DFT results

Q: What does r²SCAN give for RhCu3O6 in R3, rhombohedral?
A: The effective density of states at the valence band edge at 300 K is 2e+20 cm⁻³, the VB1–VB2 splitting in the spin channel of the VBM is 0.18 eV and the splitting between the highest spin-up and highest spin-down valence states is 0.05 eV.

Task: estimate the r²SCAN result for Ga2InLa2 in Cmmm, orthorhombic.
Answer: nearest-neighbour spacing d(Ga–Ga) 2.50 Å, distance between the nearest indium and gallium atoms 2.82 Å and distance between the nearest lanthanum and gallium atoms 3.25 Å

Task: estimate the r²SCAN result for LaP5O14 in Pmna.
Answer: EFG tensor eigenvalue Vzz for La 10.3 ×10²¹ V/m², (Vxx − Vyy)/Vzz at the La site 0.82, abs(CQ) for La 51.2 MHz and highest zero-field quadrupole resonance frequency of the La nuclei 10.2 MHz

Q: What does r2SCAN+U give for ZrURa2O6 in Fm-3m, cubic?
A: The distance between the nearest zirconium and oxygen atoms is 2.11 Å, the distance between the nearest uranium and oxygen atoms is 2.25 Å and the distance between the nearest radium and oxygen atoms is 3.09 Å.

Task: estimate the r²SCAN result for InZrTaO6 in P-31c.
Answer: EFG tensor eigenvalue Vzz for In 1.60 ×10²¹ V/m², (Vxx − Vyy)/Vzz at the In site 0.00, abs(CQ) for In 29.9 MHz, highest zero-field quadrupole resonance frequency of the In nuclei 4.98 MHz, EFG tensor eigenvalue Vzz for Zr 7.69 ×10²¹ V/m² and (Vxx − Vyy)/Vzz at the Zr site 0.00

Q: What does r2SCAN+rVV10 give for InCs3Cl4 in Cmcm, orthorhombic?
A: The electron DOS effective mass is 1.9 mₑ, the effective density of states in the conduction band at 300 K is 6.5e+19 cm⁻³, the CB1–CB2 separation is 0.13 eV, the effective mass of holes is 1.4 mₑ, the density-of-states mass md* for holes is 2.4 mₑ and the effective density of states at the valence band edge at 300 K is 9.5e+19 cm⁻³.

Q: What does r2SCAN+rVV10 give for RhS2O6F2 in P-1, triclinic?
A: The shear modulus μ is 15.1 GPa, the Young modulus is 37.7 GPa, the Poisson coefficient is 0.24, the mass density is 3.43 g/cm³, the bulk modulus (K) is 22.9 GPa and the universal anisotropy factor AU is 2.2.

Q: What does HSE give for BiSn2Ga in R3m, rhombohedral?
A: The calculated E_gap is 0.00 eV.